## otherwise bare InSb(110), reaction AsH3(g) + CH3* → AsH2* + CH4(g) (exchange with a surface group; the molecule's H atom bonds to the surface group's C atom, and the rest of the molecule stays on the surface) at a surface In atom, neighbouring Sb site occupied by H, cell area 1.80 nm²
transition-state theory on HSE06-D3(BJ)//r²SCAN+rVV10 results
remark: not checked against measurements
common logarithm of the barrier-crossing frequency per free site, in s⁻¹, from the gas at 1 Torr and 300 °C: -0.9
common logarithm of the barrier-crossing frequency per free site, in s⁻¹, from the gas at 1 Torr and 400 °C: -0.5
common logarithm of the barrier-crossing frequency per free site, in s⁻¹, from the gas at 1 Torr and 500 °C: -0.2
common logarithm of the rate constant in s⁻¹ for the adsorbed reactant to cross the barrier at 300 °C: 3.0
common logarithm of the rate constant in s⁻¹ for the adsorbed reactant to cross the barrier at 400 °C: 4.2
common logarithm of the rate constant in s⁻¹ for the adsorbed reactant to cross the barrier at 500 °C: 5.1

## (101) face of α-cristobalite (SiO2) bearing 4.9 single silanols (≡Si–OH) per square nanometre, reaction O-ZnMe* + NH3 → O-Zn(NH2)* + CH4 (co-reactant's ligand exchange; following O-H* + ZnMe2 → O-ZnMe* + CH4; the grafted Zn is bonded to one O of the surface), 1.63 nm² surface cell
transition-state theory on HSE06-D3(BJ)//r²SCAN+rVV10 results
remark: r2SCAN+rVV10 missed its lab check on barriers
common logarithm of the reaction rate in s⁻¹ per open site under 1 Torr of reactant gas at 200 °C: 0.4
common logarithm of the reaction rate in s⁻¹ per open site under 1 Torr of reactant gas at 300 °C: 0.6
common logarithm of the reaction rate in s⁻¹ per open site under 1 Torr of reactant gas at 400 °C: 0.8
lg(k/s⁻¹) for passage over the barrier from the adsorbed state at 100 °C: -0.8
lg(k/s⁻¹) for passage over the barrier from the adsorbed state at 200 °C: 1.9
lg(k/s⁻¹) for passage over the barrier from the adsorbed state at 300 °C: 3.6

## hydroxylated α-Al2O3(0001), with 15.3 bridging OH per nm², reaction O-AlEt2* + O3 → O-AlEt(CH2CH2-OOOH)* (oxidant's insertion; following O-H* + AlEt3 → O-AlEt2* + C2H6; the grafted Al is bonded to one O and one OH of the surface), 1.37 nm² cell
transition-state theory on HSE06-D3(BJ)//r²SCAN+rVV10 results
remark: not checked against measurements; a barrierless path may exist; a lower path may exist; one determinant describes ozone poorly
common logarithm of the barrier-crossing frequency per free site, in s⁻¹, from the gas at 1 Torr and 100 °C: 3.4
common logarithm of the barrier-crossing frequency per free site, in s⁻¹, from the gas at 1 Torr and 200 °C: 3.1
common logarithm of the barrier-crossing frequency per free site, in s⁻¹, from the gas at 1 Torr and 300 °C: 2.9
common logarithm of the barrier-crossing frequency per free site, in s⁻¹, from the gas at 1 Torr and 400 °C: 2.8

## Si(111)-(2×2) with adatoms, clean, reaction Si3H8(g) → Si2H5* + SiH3* (dissociative adsorption; Si2H5 goes to the Si adatom and SiH3 to the Si rest atom) at an adatom and the nearest rest atom (bare Si and bare Si), 1.54 nm² surface cell
transition-state theory on r²SCAN+rVV10 results
remark: this method missed its lab check on barriers
common logarithm of the reaction rate in s⁻¹ per open site under 1 Torr of reactant gas at 400 °C: 0.7
common logarithm of the reaction rate in s⁻¹ per open site under 1 Torr of reactant gas at 600 °C: 0.8
common logarithm of the reaction rate in s⁻¹ per open site under 1 Torr of reactant gas at 800 °C: 0.8
common logarithm of the reaction rate in s⁻¹ per open site under 1 Torr of reactant gas at 1000 °C: 0.9
lg(k/s⁻¹) for passage over the barrier from the adsorbed state at 400 °C: 8.7
lg(k/s⁻¹) for passage over the barrier from the adsorbed state at 600 °C: 9.4

## hydroxylated bixbyite In2O3(111), with 3.4 bridging OH per nm², reaction O-InMe2* + N2O → O-InMe(OMe)* + N2 (oxidant's insertion; following O-H* + InMe3 → O-InMe2* + CH4; the grafted In is bonded to one O and one OH of the surface), 1.78 nm² cell
transition-state theory on rev-vdW-DF2//r²SCAN+rVV10 results
remark: not checked against measurements
common logarithm of the reaction rate in s⁻¹ per open site under 1 Torr of reactant gas at 100 °C: -18.0
common logarithm of the reaction rate in s⁻¹ per open site under 1 Torr of reactant gas at 200 °C: -13.5
common logarithm of the reaction rate in s⁻¹ per open site under 1 Torr of reactant gas at 300 °C: -10.5
common logarithm of the reaction rate in s⁻¹ per open site under 1 Torr of reactant gas at 400 °C: -8.4
lg(k/s⁻¹) for passage over the barrier from the adsorbed state at 100 °C: -11.1
lg(k/s⁻¹) for passage over the barrier from the adsorbed state at 200 °C: -5.9

## Ge(100)-(2×1), with one F on each dimer atom, etch step F2(g) → F (on a further Ge and a further Ge) + F (on the site's neighbour Ge), with the surface's Ge-Ge parted (the first reaction of F2 near the Ge-Ge back bond of (*Ge)2(*GeF)GeF), 1.28 nm² cell
transition-state theory on HSE06-D3(BJ)//r²SCAN+rVV10 results
remark: r2SCAN+rVV10 missed its lab check on barriers; another bond may react more easily
log10 of the elementary-step rate per free surface site in s⁻¹ from the gas at p = 1 Torr and T = 25 °C: 1.4
log10 of the elementary-step rate per free surface site in s⁻¹ from the gas at p = 1 Torr and T = 250 °C: 2.2
log10 of the elementary-step rate per free surface site in s⁻¹ from the gas at p = 1 Torr and T = 600 °C: 2.7

## clean InAs(001) beta2(2x4), reaction H2O(g) → OH* + H* (dissociative adsorption) at the two atoms of one dimer (bare As and bare As), top-layer dimer, 2.96 nm² cell
transition-state theory on RPBE//r²SCAN+rVV10 results
remark: r2SCAN+rVV10 missed its lab check on barriers; a higher saddle may lie on the way
common logarithm of the barrier-crossing frequency per free site, in s⁻¹, from the gas at 1 Torr and 400 °C: -11.8
common logarithm of the barrier-crossing frequency per free site, in s⁻¹, from the gas at 1 Torr and 550 °C: -9.0
common logarithm of the barrier-crossing frequency per free site, in s⁻¹, from the gas at 1 Torr and 700 °C: -7.0

## H-saturated diamond(111) with every topmost C atom capped by one H, etch step (*C)3CH + HF(g) → (*C)2CHF + *CH (HF breaking the C-C back bond), 0.88 nm² supercell
transition-state theory on HSE06-D3(BJ)//r²SCAN+rVV10 results
remark: r2SCAN+rVV10 missed its lab check on barriers
log10 of the elementary-step rate per free surface site in s⁻¹ from the gas at p = 1 Torr and T = 25 °C: -93.4
log10 of the elementary-step rate per free surface site in s⁻¹ from the gas at p = 1 Torr and T = 250 °C: -52.1
log10 of the elementary-step rate per free surface site in s⁻¹ from the gas at p = 1 Torr and T = 600 °C: -30.1
log10 of the rate constant in s⁻¹ for passage from the adsorbed state through the TS at 25 °C: -87.2